| Formula | Method | Remark | Height of the V atom above the outermost atomic plane (q = +1) [Å] | net atomic charge of V from Bader analysis, charge state +1 [e] | Total magnetic moment (spin only) in charge state 0 [μ_B] | Nearest-neighbor V–S distance in charge state 0 [Å] | Height of the V atom above the outermost atomic plane (q = 0) [Å] | net atomic charge of V from Bader analysis, charge state 0 [e] |
|---|---|---|---|---|---|---|---|---|
| adatom of vanadium on free-standing monolayer 2H-WS2 | DFT-HSE06 | such sites, shapes and spins missed their lab check | 1.56 | 1.00 | 5 | 2.31 | 1.34 | 0.91 |